Simulation summary

| Formula | System | Functional | Remark | Initial-state O 1s binding-energy shift (relative to its element's mean in the defect-free film) [eV] | Initial-state O 1s binding-energy shift (relative to the same atom without the defect) [eV] |
|---|---|---|---|---|---|
| underdense amorphous InGaZnO4 of density 4.75 g/cm³ | O atom (bonded to 2 Ga and 1 Zn; 2.86 Å from the defect) at an O vacancy holding one H (charge -1; as H on metal; the missing O was bonded to 2 Ga and 1 Zn; nearest metals Zn at 1.7 Å, Ga at 1.7 Å, Ga at 2.9 Å, Ga at 3.5 Å and In at 3.8 Å) | DFT (r2SCAN) | not checked against measurements; a learned potential made the glass; metals trap two of the electrons, and in HSE06 such forms are almost never as stable as charge +1; without the cell's charged background, about 0.2 eV higher per unit of positive charge; with the core hole its sign may differ | -0.12 | -0.25 |